{"formula": "Ga₂AuPdMg₂Li₂", "sg": "P-4m2", "xc": "r2SCAN meta-GGA", "states at Fermi level with spin-orbit coupling [per eV per atom]": 0.27}